First-principles data

[r²SCAN] oxygen-vacancy–fluorine complex near the interface of an amorphous HfO2 film on amorphous In3GaZn2O8, depth in a-In3GaZn2O8 = 6.4 Å, relative to interface 1 (remark: one site in one model; a lower structure may be missing; not checked against measurements): energy to release F to an interstitial site 5.4 Å into amorphous In3GaZn2O8, Fermi level at the VBM of amorphous In3GaZn2O8 = 0.79 eV, E_bind (> 0 if bound) relative to interstitial F 5.4 Å into amorphous In3GaZn2O8, EF at mid-gap (a-In3GaZn2O8) = 1.59 eV, E_bind (> 0 if bound) relative to interstitial F 5.4 Å into amorphous In3GaZn2O8, EF at CBM (a-In3GaZn2O8) = 1.59 eV